Calculated properties

Br-adsorbed Mo(211) (θ = 6.2 Br/nm², initially adsorbate-free surface), in-plane supercell area: 0.97 nm2
functional: r2SCAN+rVV10
remark: from a provisional projection; r2SCAN+rVV10's magnetism here may be an artefact
mean ICOHP in the starting surface of the molybdenum–molybdenum back bonds that remain intact, surface Mo subsequently bonded to 1 added Br: -2.40 eV
ICOHP_avg,after of retained Mo–Mo back bonds for surface Mo coordinated by 1 added Br: -2.25 eV